{"compound": "the aqueous cleavage of the Si-O bond of Si(OH)3-OSiH3 (a cluster model of SiO2) by water", "system": "4 further explicit waters, in pure water, associative path", "method": "B3LYP-D4/C-PCM", "remark": "this method missed its lab check", "Gibbs energy rise at 25 °C (between the two points that set ωB97M-V's barrier) [kJ/mol]": 92.4}
{"compound": "methylated amorphous SiO2 (a model of SiOCH), with 2.8 Si-CH3 and 1.4 OH per nm²", "system": "benzenethiol adsorbed, 1.45 nm² cell", "method": "HSE06-D3(BJ)//r2SCAN+rVV10", "remark": "not checked against measurements; one patch of a glass that a learned potential made; the slab may have a lower form", "molecular adsorption energy (negative if bound) [eV]": -0.98}
{"compound": "M-phase (P21/c) Hf0.5Zr0.5O2 (110) film with 8 layers of metal ions and vacuum on both sides", "system": "layered Hf/Zr ordering, 2 adsorbed H2O per face, 38 Å² surface cell", "method": "one-shot HSE06 on r2SCAN+rVV10 orbitals and geometries", "remark": "not checked against measurements; sensitive to the arrangement of H; the k-mesh can miss a band edge", "electron affinity (from the bulk band edge, mean of both faces) [eV]": 1.03}
{"compound": "T-phase (P42/nmc) ZrO2 (001) film with 6 layers of metal ions and vacuum on both sides", "system": "indexing cell 3.6 Å × 3.6 Å × 5.2 Å, HF uptake of 2 per 26 Å² per side", "method": "r2SCAN+rVV10", "remark": "not checked against measurements; it may have no barrier to the lower form; only metastable", "mean bond length of F bound to 2 cations (at the surface) [Å]": 2.15, "mean Bader charge of F bound to 2 cations (at the surface) [e]": -0.79, "mean bond length of O bound to 2 cations (at the surface) [Å]": 1.98, "mean Bader charge of O bound to 2 cations (at the surface) [e]": -1.22, "mean bond length of OH bound to 2 cations (at the surface) [Å]": 2.14, "mean Bader charge of OH bound to 2 cations (at the surface) [e]": -0.65}
{"compound": "bare α-MoO3(010)", "system": "ligand transfer O* + SO2Cl2 → O-SO2Cl* + Cl*, which hands Cl to a top Mo atom (originally bonded to 6 O), 1.29 nm² cell", "method": "r2SCAN+rVV10", "remark": "not checked against measurements; the slab may be too thin", "adsorption energy before reaction (negative if bound) [eV]": -0.38, "reaction energy (from the separated reactants to the product) [eV]": 0.37}
{"compound": "4H-SiC", "space_group": "P6_3mc", "system": "C-Al pair (C_i–Al_Si), 4H polytype, charge 0, spin 1/2, on the quasi-cubic site of Si, about Cs symmetry, nucleus: Si with 4 C at 1.85 to 1.90 Å, 4.54 Å from the atom with the most spin, mean of 2 alike", "method": "PBEsol on HSE06 geometries", "net spin on the atom (in its Voronoi cell) [electrons]": 0.006}
{"compound": "the gas-phase silylation Ir(CH2CHCH2)(CO)3 + SiH4 → Ir(SiH3)(CO)3 + CH3CHCH2", "method": "ωB97M-V//ωB97X-D3(BJ)", "remark": "not checked against measurements", "reaction enthalpy at 298 K [kJ/mol]": -23.8, "Gibbs energy of reaction at 100 °C and 1 bar [kJ/mol]": -45.0, "Gibbs energy of reaction at 200 °C and 1 bar [kJ/mol]": -50.4, "Gibbs energy of reaction at 300 °C and 1 bar [kJ/mol]": -55.7, "Gibbs energy of reaction at 400 °C and 1 bar [kJ/mol]": -60.9}
{"compound": "gas-phase reaction MoCl3(OH)2 → MoCl3(OH) + OH", "method": "CCSD(T)//PBE0-D3(BJ)", "remark": "not checked against measurements", "bond dissociation enthalpy at 298 K [kJ/mol]": 279.2}
{"compound": "Mo", "space_group": "Im-3m", "system": "[01-1]-oriented step edge, as found on vicinal surfaces inclined toward (111), on the (211) face, obtained from the unreconstructed stepped (855) surface with single-layer steps and 11.7 Å terraces", "method": "GGA-PBEsol", "lowering of the step energy by relaxation (per period) [meV]": 89, "number of missing neighbours per period (within 3.25 Å, beyond the terraces')": 1.33, "step period [Å]": 4.42, "step height [Å]": 1.28}
{"compound": "baddeleyite-type HfO2", "system": "N-N pair (N_i–N_i), charge -1, Ci symmetry, local vibrational mode: the only one, mainly a stretch of N-N", "method": "RPBE at r2SCAN's lattice", "remark": "its lab check passed, but had no case like this", "harmonic wavenumber [cm-1]": 1960}
{"compound": "wurtzite AlN", "system": "Zn at an interstitial site (Zn_i), neutral charge state, isotropic average", "method": "PBEsol (partly with r2SCAN force constants) + T-matrix and Boltzmann transport", "remark": "the same calculation in r2SCAN missed its lab check", "threshold defect concentration (lowering the lattice thermal conductivity at 300 K by 10%) [cm⁻³]": 2.8e+18, "threshold defect concentration (lowering the lattice thermal conductivity at 300 K by 50%) [cm⁻³]": 3.8e+19}
{"compound": "an isolated pair of neutral Al and Se atoms", "system": "lowest electronic state found, classical scattering by the repulsive part of the potential, by centre-of-mass energy", "method": "scalar-relativistic ωB97M-V", "remark": "not checked against measurements; the basis may hold a barely bound electron too tightly", "momentum-transfer cross section (at 1000 eV) [Å²]": 0.952, "momentum-transfer cross section (at 3000 eV) [Å²]": 0.436}
{"compound": "the aqueous cleavage of the Si-N bond of Si(NHSiH3)2(OH)-NHSiH3 (a cluster model of silicon nitride) by H2PO4⁻", "system": "3 further explicit waters, etchant at 1 mol/L, associative path", "method": "LC-ωPBE-D3(BJ)/SMD//B3LYP-D4", "remark": "this method missed its lab check", "Gibbs energy of the reactant complex relative to the separated reactants (25 °C) [kJ/mol]": 11.2, "Gibbs energy of the first transition state relative to the separated reactants (Si-O forms and H transfer, 25 °C) [kJ/mol]": 50.3, "Gibbs energy of the first intermediate relative to the separated reactants (adduct, 25 °C) [kJ/mol]": 31.0, "Gibbs energy of the second intermediate relative to the separated reactants (adduct, 25 °C) [kJ/mol]": 18.0, "Gibbs energy of the second transition state relative to the separated reactants (Si-N breaks, 25 °C) [kJ/mol]": 29.3, "Gibbs energy of the product complex relative to the separated reactants (25 °C) [kJ/mol]": -31.8}
{"compound": "ordered In0.125Al0.875N", "space_group": "Cm", "system": "C at an interstitial site (C_i), ordered alloy, under the most favorable growth conditions for the defect, Δμ_C = 0 eV relative to the elemental phase", "method": "r2SCAN with HSE06 band edges", "remark": "a lower state may be missing; not checked against measurements", "formation energy with Fermi level at valence band top (charge +2) [eV]": 0.82, "formation energy with Fermi level at valence band top (charge +1) [eV]": 2.74, "formation energy with Fermi level at valence band top (charge 0) [eV]": 5.49, "formation energy with Fermi level at valence band top (charge -1) [eV]": 9.26, "formation energy with Fermi level at valence band top (charge -2) [eV]": 13.36, "formation energy with Fermi level in mid gap [eV]": 5.01}
{"compound": "C", "space_group": "Fd-3m", "system": "Cu on C's site, charge -1, 2 unpaired electrons", "method": "PBEsol (partly with r2SCAN force constants) + T-matrix", "remark": "not checked against measurements; leaves out scattering by the defect's spin or reorientation; rough, as its spin state depends on the k-points", "resonant phonon-scattering frequency [THz]": 6.0}
{"compound": "gaseous c-Si6H12", "system": "name: cyclohexasilane", "method": "ωB97X-D3(BJ)", "Si-H bond length [Å]": 1.490, "Si-Si bond length [Å]": 2.326}